Simulation summary

compound	space group	case	method	result
CaRh3GaGe	P-6m2	-	vdW-DF-C09	DOS near E_F (about ±0.4 eV) 0.492 states/eV per atom
Mg3Y3PdCuGa	P-6	Cd substituting for Cu, 16.7% Cd	DFT-LDA	DOS near E_F (about ±0.4 eV) 0.732 states/eV per atom
YMnRuC2	I-4m2	Mo substituting for Ru, 1 in 5	SOGGA	DOS near E_F (about ±0.4 eV) 0.643 states/eV per atom; DOS spin polarization near E_F -11.21 %; net spin magnetic moment per cell 4.135 μ_B; maximum atom-resolved spin moment 0.974 μ_B
Sc5Si3	P6_3/mcm	-	rVV10	DOS near E_F (about ±0.4 eV) 0.699 states/eV per atom
YZnSn	P6_3/mmc	lutetium dopant on an yttrium site (next to 6 Zn), site fraction 1/12	DFT (PBEsol)	DOS near E_F (about ±0.4 eV) 0.204 states/eV per atom
CaTiSb2	R3m	scandium dopant on a calcium site, site fraction 1/7	DFT (PBEsol)	DOS near E_F (about ±0.4 eV) 0.567 states/eV per atom
Hf2Mo2C3Si	P3m1	P substituting for C (site 1 of 6), 16.7% P	DFT (PBEsol)	DOS near E_F (about ±0.4 eV) 0.435 states/eV per atom
Fe3ZnSb8	P2/m	tin dopant on an antimony site (site 2 of 4), site fraction 1/16	r2SCAN meta-GGA	DOS near E_F (about ±0.4 eV) 0.459 states/eV per atom; DOS spin polarization near E_F -30.80 %; net spin magnetic moment per cell 8.582 μ_B; maximum atom-resolved spin moment 1.870 μ_B
ScTiO	P4/nmm	neutral oxygen vacancy defect, simulation box of 24 atoms	v2-sregTM	DOS near E_F (about ±0.4 eV) 0.815 states/eV per atom
2H-NbS2	-	cerium dopant on a niobium site, doped with 25% cerium	DFT (PBEsol)	DOS near E_F (about ±0.4 eV) 0.678 states/eV per atom
Pd7In	Fm-3m	-	DFT (PBEsol)	DOS near E_F (about ±0.4 eV) 1.182 states/eV per atom
TiAg4Al	Cmmm	-	DFT (PBEsol)	DOS near E_F (about ±0.4 eV) 0.443 states/eV per atom
Nb3W5	Im-3m	neutral tungsten vacancy defect (next to 8 W), simulation box of 32 atoms	TM	DOS near E_F (about ±0.4 eV) 0.705 states/eV per atom
NbTi3O8	C2/m	indium dopant on a titanium site (site 1 of 2), site fraction 1/12	DFT-LDA	DOS near E_F (about ±0.4 eV) 0.425 states/eV per atom
LaIrPdAs2	P4/nmm	-	r2SCAN meta-GGA	DOS near E_F (about ±0.4 eV) 0.418 states/eV per atom
YCo2AlC	Cmcm	-	r2SCAN meta-GGA	DOS near E_F (about ±0.4 eV) 0.569 states/eV per atom